DFT results

monoclinic ZrO2 (P21/c, #14), F at an interstitial site, charge -1, atom: Zr with 7 O at 2.07 to 2.36 Å and 1 F at 2.44 Å, 2.4 Å from the defect | r²SCAN | ground-state Bader charge of Zr 2.67 e | Bader charge difference Δq of Zr (defective minus pristine crystal) 0.01 e
ordered Hf0.5Zr0.5O2 (Pc, #7), Ge dopant on a Hf site, polar orthorhombic phase, Hf and Zr in alternate (001) planes, charge 0 | r²SCAN | net Bader charge of one zirconium atom located 4.1 Å from the centre of the defect 2.67 e | net Bader charge of one oxygen atom located 4.9 Å from the centre of the defect -1.33 e